First-principles data

With BEEF-vdW, we obtain for orthorhombic Si2CSn [Fmm2, no. 42] (+3% biaxial (010) strain at constant perpendicular cell length) (remark: without LO-TO splitting) a top zone-centre optical mode of 637 cm-1.

Calculations on hcp Cd with HSE06 (remark: without LO-TO splitting) yield a top zone-centre optical mode of 103 cm-1.

Calculations on tetragonal In2Se5 [I4/m, no. 87] with r2SCAN (remark: without LO-TO splitting) yield a top zone-centre optical mode of 243 cm-1.

With PBEsol, we obtain for monoclinic Ag3As11 [Cm, no. 8] (+2% biaxial (001) strain at constant perpendicular cell length) (remark: without LO-TO splitting) a top zone-centre optical mode of 261 cm-1.